OsAlSrO6 [No. 149] was studied in hybrid DFT (HSE06), where its computed minimum vertical gap between the valence and conduction bands equals 1.56 eV.
Within r2SCAN+rVV10, ScY2Te2 [No. 127] is found to have a Fermi-level density of states of 0.60 per eV per atom.
NbZrCrO6 [No. 102] was studied in r2SCAN+U, where its basal-plane hole effective mass equals 5.8 m_0 and its hole effective mass along the c axis equals 11 m_0.
Within DFT (r2SCAN), AlFeV2 [No. 139] is found to have a formation energy per atom of -0.21 eV atom⁻¹.
AlPd4Mg3 [No. 139] was studied in DFT (r2SCAN), where its elastic constant C11 equals 187 GPa, its elastic constant C12 equals 57.2 GPa, its elastic constant C13 equals 110 GPa, its elastic constant C33 equals 127 GPa, its elastic constant C44 equals 69.2 GPa and its elastic constant C66 equals 11.9 GPa.
Within r2SCAN+rVV10, BiCoLa2Ca [No. 123] is found to have a formation energy per atom of -0.50 eV atom⁻¹.
Sr3Au2Al4 [C2/m] was studied in DFT (r2SCAN), where its free-carrier plasma frequency equals 3.28 eV, its vF,rms equals 4.75 ×10⁵ m/s, its product of resistivity and mean free path equals 23.8 ×10⁻¹⁶ Ω m², its smallest principal plasma frequency equals 2.22 eV, its maximum Drude plasma frequency equals 4.30 eV and its ρλ product along the best axis equals 14.7 ×10⁻¹⁶ Ω m².
Ac2YHoO6 [No. 14] was studied in DFT (r2SCAN), where its nearest-neighbour bond length d(Ho–O) equals 2.24 Å, its nearest-neighbour bond length d(Y–O) equals 2.25 Å and its nearest-neighbour bond length d(Ac–O) equals 2.47 Å.
CuCrTaS4 [Imma] was studied in DFT (r2SCAN), where its resistivity × MFP, worst axis equals 48.2 ×10⁻¹⁶ Ω m².
Rh2FeSr4O9 [No. 150] was studied in r2SCAN+U, where its formation energy per atom equals -2.28 eV atom⁻¹.
Pt2Sc3Y [No. 26] was studied in DFT (r2SCAN), where its reflectivity for light of wavelength 450 nm equals 40 %, its reflectivity for light of wavelength 550 nm equals 48 %, its reflectivity for light of wavelength 633 nm equals 52 % and its reflectivity for light of wavelength 650 nm equals 52 %.
NpCu2Cs2Te4 [No. 12] was studied in r2SCAN+rVV10, where its conduction-band effective mass equals 3.00 m_0.